DFT results

According to rev-vdW-DF2, Si-terminated CoSi2(111) with one Co atom 3.8 Å below the surface replaced by Sc (Sc displaced from the lattice site after relaxation) (remark: a host atom moved far off its site) has a Δz of Sc from the topmost clean-surface atoms (positive outward) of -2.94 angstrom, a Sc off-centering distance of 0.84 angstrom, a distance from the scandium atom to its nearest silicon neighbor of 2.52 angstrom, a Bader charge on Sc of 1.28 e and a Δr_max (host atoms) of 1.21 angstrom.